Computed values

With DFT-r2SCAN, we obtain for tungsten as an impurity at the Σ = 11 (332) symmetrical tilt boundary about [1-10] in b.c.c. molybdenum (taking the place of molybdenum atoms, 4.3 solute atoms per square nanometre) (remark: the solute's site lies off the boundary plane) a minimum W-Mo distance of 2.71 Å, a Bader charge qB of the W impurity of -0.18 e and a segregation-induced normal expansion of the grain boundary, relative to the undecorated boundary of 0.00 Å.